Simulation summary

At the r²SCAN+U+rVV10 level, Cu₂VO₃(AsO₄) [Cm, #8] shows a bulk elastic modulus of 105 GPa. According to hybrid DFT (HSE06), Ag2CdSiTeSe3 [P1] has a calculated VBM–CBM gap of 1.65 eV. According to DFT (r2SCAN), the lutetium scandium niobium carbide Lu₇ScNb₈C₁₆ [P-1, #2] (non-spin-polarized) has a cell volume per atom of 12.4 A^3/atom. At the hybrid DFT (HSE06) level, the silver magnesium gallium selenide AgMg₂GaSe₄ [I-42m, #121] shows a formation energy from the elements of -1.00 eV per atom. At the DFT (r2SCAN) level, the magnesium palladium antimonide Mg₂Pd₈Sb [C2/m, #12] shows a calculated VBM–CBM gap of 0.00 eV. At the r²SCAN+rVV10 level, the praseodymium lutetium selenide PrLuSe₃ [Pnma, #62] (remark: 4f moments left out) shows a magnetic moment per atom of 0.00 μ_B/atom. According to the study of adsorption in the RPA (on RPBE's orbitals and structures), the (111) face of TmPt₃ intermetallic [Pm-3m, #221] (sites: 2) has a RPA site-preference energy of CO (top minus best other site) of 0.04 eV. According to r²SCAN+rVV10, CsMnAs [P4/nmm] has an elongation of the Wulff polyhedron of 1, a degree of flatness of the equilibrium particle shape of 3.78, a dominant facet family's share of the equilibrium crystal shape (ECS) area of 66 %, a surface energy weighted by Wulff facet area fractions of 0.31 J/m2, a nanoparticle formation energy (size 5 nm) of -0.579 eV per atom and a Wadell sphericity of the Wulff polyhedron of 0.68. According to r²SCAN+rVV10, Cd₄Se₃S [P-43m, #215] has a magnetic moment per atom of 0.00 μ_B/atom. At the r²SCAN+rVV10 level, a (100)-oriented Er₄Sb₃Se surface [I4/mmm, #139] shows a surface energy σ of 0.72 J/m2. At the r²SCAN+rVV10 level, the bismuth iridium oxide BiIr₂O₆ [P-31m, #162] shows a cell volume per atom of 12.7 A^3/atom. At the r²SCAN+rVV10 level, the zinc beryllium sulfide ZnBe₂S₃ [Cc, #9] shows a formation energy from the elements of -1.13 eV per atom. At the DFT (r2SCAN) level, SrAg2GeSe4 [I-4] shows a cell volume per atom of 29.1 A^3/atom. According to hybrid DFT (HSE06), Li₂SrSiO₄ (lithium strontium orthosilicate) [P3₁21, #152] has a calculated minimum direct band gap of 6.69 eV, a calculated E_g^SOC of 6.48 eV, a volumetric mass density of 3.56 g/cm³ and an energy relative to the most stable decomposition products of -23 meV per atom. According to DFT (r2SCAN), the yttrium gallium nitride YGa₇N₈ [Cm, #8] has a bulk elastic modulus of 176 GPa. At the DFT (r2SCAN) level, the hafnium germanide Hf₂Ge [I4/mcm, #140] shows a G of 102 GPa and an elastic modulus of 247 GPa. According to DFT (r2SCAN), Ta24W7Mn [Fmmm] has a formation energy from the elements of -0.05 eV per atom. According to DFT (r2SCAN), a neutral vacancy on the O sublattice in barium hafnium oxide Ba₂HfO₄ [I4/mmm, #139] has a vacancy-induced Δμ_tot of 0.00 μ_B. According to hybrid DFT (HSE06), PrSeF [P4/nmm, #129] (remark: 4f levels left out) has a calculated VBM–CBM gap of 1.74 eV. At the DFT-PBEsol level, Y2Cd3In3 [Pmmm] shows a cell volume per atom of 23.0 A^3/atom. According to DFT (r2SCAN), the palladium zirconium germanide Pd₂ZrGe [P6₃/mmc, #194] has a cell volume per atom of 17.0 A^3/atom. At the DFT (r2SCAN) level, Ca₂Pt₂Al intermetallic [C2/c, #15] shows a volumetric mass density of 7.75 g/cm³, an energy relative to the most stable decomposition products of -56 meV per atom, a cohesive energy of 4.91 eV per atom and a density of states at the Fermi level of 0.33 per eV per atom. At the DFT (r2SCAN) level, NaLaPdO3 [C2/m] shows a formation energy from the elements of -2.16 eV per atom. According to DFT (r2SCAN), the (311) face of galena (lead monosulfide) has a surface energy σ of 0.32 J/m2. At the DFT (r2SCAN) level, NiGeAs [Pmn2₁, #31] shows a G of 74 GPa and an elastic modulus of 185 GPa. According to DFT (r2SCAN), the (012) face of titanium tantalum silicide TiTaSi [Fddd, #70] has a surface energy σ of 2.53 J/m2. At the DFT (r2SCAN) level, the (100) face of barium tungsten nitride Ba₂W₂N₅ [P2₁/c, #14] shows a surface energy σ of 0.65 J/m2. At the r²SCAN+rVV10 level, IrSb₁₆Si₁₅Te₄₈ [P1, #1] (remark: the magnetic order is undecided) shows a magnetic moment per atom of 0.00 μ_B/atom. According to DFT (r2SCAN), LiBiGe₃Te₅ [Cm, #8] has a cell volume per atom of 28.9 A^3/atom. According to the study of a defect (r²SCAN, against HSE06's band edges, with one trapped carrier's self-interaction removed), Li on the Mg site in ilmenite-type magnesium metastannate [R-3, #148] has a dopant formation energy at mid-gap of 1.18 eV. According to r²SCAN+rVV10, stannite Ag₂CdGeSe₄ has a volumetric mass density of 5.71 g/cm³, an energy relative to the most stable decomposition products of 20 meV per atom and a cohesive energy of 3.14 eV per atom. According to hybrid DFT (HSE06), the lithium manganese iodide Li₂Mn₃I₈ [R-3m, #166] has a calculated VBM–CBM gap of 3.60 eV.